Simulation summary

The (001) surface of NaAsF6 (Fm-3m) (12.1 Å film) was studied in PET-MAD-S 1.6 (machine-learned potential), where its E_surf equals 0.15 J/m^2.

the (110) RhMn surface (Pm-3m) (16.7 Å film) was studied in DFT-LDA, where its E_surf equals 2.41 J/m^2.

Within GGA-PBEsol, the (111) surface of NaTh3 (Pm-3m) (14.3 Å film) is found to have an E_surf of 0.93 J/m^2.

the (11-20) ordered Mg0.5Zn0.5O surface (R3m) (6.5 Å film) was studied in rigid-ion Morse (force field), where its E_surf equals 1.28 J/m^2.

Measurements on SiO2 (phase not stated) find a mean surface energy of 0.287 J/m². Within BKS (force field), the (110) rutile-type SiO2 surface (9.0 Å film) is found to have an E_surf of 2.99 J/m^2.

the (010) AlGa2As3 surface (Imm2) (12.2 Å film) was studied in GGA-PBE, where its E_surf equals 0.55 J/m^2.

the (110) ZnMn surface (Pm-3m) (4.2 Å film) was studied in WC (remark: not the ground state; doubtful: it includes the strain energy of another functional's geometry), where its E_surf equals 1.79 J/m^2.

The (110) surface of chalcopyrite MgSiN2 (I-42d) (8.1 Å film) was studied in PET-MAD-S 1.6 (machine-learned potential), where its E_surf equals 2.20 J/m^2.

Within PET-MAD-S 1.6+D3(BJ) (machine-learned potential), the (11-20) GaZnPS surface (R3m) (7.6 Å film) is found to have an E_surf of 0.87 J/m^2.

The (001) surface of Ti2VC3 (Immm) (4.5 Å film) was studied in GGA-PBEsol, where its E_surf equals 3.82 J/m^2.

The (11-20) surface of Ga3P2As (P3m1) (7.7 Å film) was studied in MS2 (remark: doubtful: it includes the strain energy of another functional's geometry), where its E_surf equals 0.78 J/m^2.

Within GGA-PBEsol, the (10-10) MnHfGe surface (P-62m) (11.3 Å film) is found to have an E_surf of 2.44 J/m^2.

Within GGA-PBE, the (110) B2 WTa surface (11.5 Å film) is found to have an E_surf of 2.86 J/m^2.

the (100) β-PdBi2 surface (8.4 Å film) was studied in GGA-PBEsol (remark: doubtful: it includes the strain energy of another functional's geometry), where its E_surf equals 0.66 J/m^2.

When Au (fcc, Fm-3m) is measured, the mean surface energy is 1.4 J/m² (solid surface tension). the (0001) hcp Au surface (P63/mmc) (9.6 Å film) was studied in PET-OMat-S (machine-learned potential), where its E_surf equals 0.62 J/m^2.

The (101) surface of Bi2O2Se (I4/mmm) (3.7 Å film) was studied in GGA-PBEsol, where its E_surf equals 0.43 J/m^2.

Within PET-OMat-S (machine-learned potential), the (11-20) ordered Al0.5Ga0.5N surface (P3m1) (7.9 Å film) is found to have an E_surf of 1.96 J/m^2.

The (001) surface of W3Mo2Si10 (Fmmm) (11.3 Å film) was studied in r2SCAN+rVV10 (remark: doubtful: it includes the strain energy of another functional's geometry), where its E_surf equals 2.56 J/m^2.

the (11-20) CuPt-ordered GaAs0.5Sb0.5 surface (R3m) (6.2 Å film) was studied in MACE-MPA-0 (machine-learned potential), where its E_surf equals 0.45 J/m^2.

the (010) ordered Ge0.5Si0.5O2 surface (Cmmm) (12.2 Å film) was studied in MACE-MPA-0 (machine-learned potential), where its E_surf equals 0.96 J/m^2.

Within GGA-PBEsol, the (11-20) Ga2Y surface (P6/mmm) (10.6 Å film) (remark: doubtful: it includes the strain energy of another functional's geometry) is found to have an E_surf of 1.44 J/m^2.

The (100) surface of HfPtSi2 (Pmn21) (6.2 Å film) was studied in AM05, where its E_surf equals 1.44 J/m^2.

Within AM05, the (110) rock-salt ZrN surface (6.4 Å film) (remark: doubtful: it includes the strain energy of another functional's geometry) is found to have an E_surf of 3.00 J/m^2.

the (001) Pb3S2Se surface (Immm) (6.3 Å film) was studied in GGA-PBEsol, where its E_surf equals 0.67 J/m^2.